DFT results

formula  symmetry  system  theory  calculated energy band gap [eV]
Ba8Te3SeH8  C2/m  -  AM05  1.83
PbSiP2  P3m1, no. 156  (0001) biaxial strain, ε∥ = -4.5%, ε⊥ = 0  rev-vdW-DF2  0.00
CoCl3  P-31m  -  DD-RSH-CAM  4.40
Fe3SiTe2  P63/mmc, no. 194  -  PBEsol+DMFT  0.00